First-principles data

1. TiGa₃ on SiGe(110): r2SCAN with HSE06 band edges (remark: this method failed its lab check) n-SBH 0.73 eV, p-SBH 0.31 eV